Q: What does r2SCAN+rVV10 give for the band of the symmetric C-H stretch of CH3 bonded to Si (3 modes per cell) at the reacting site after the step Si-H* + SiMe3(NMe2) → Si-SiMe3* + HNMe2 on Si(110) with each topmost Si atom capped by a single H (1.3 nm² cell) (remark: the product may have lower forms)?
A: The average length of the stretching bonds is 1.094 Å and the bond-parallel Cartesian force constant k_∥ between the two bonded atoms is 30.0 eV/Å².

Task: estimate the LAK on r2SCAN geometries result for niobium-doped R3m InGaZnO4 with a dopant concentration of 3.1×10²¹ cm⁻³ (25% of the zinc sites) (crystal with Ga and Zn in separate layers, periodic array of neutral dopants, at the undoped r2SCAN lattice, no spin-orbit coupling) (remark: not checked against measurements).
Answer: total spin moment per impurity 2.02 Bohr magnetons, spin magnetic moment at the Nb site 1.51 Bohr magnetons and local magnetic moment on the neighbors of Nb 0.08 Bohr magnetons